Calculated properties

As1 Te1 U1 (I4/mmm, #139) | r2SCAN | enthalpy of formation: -1.0 eV/atom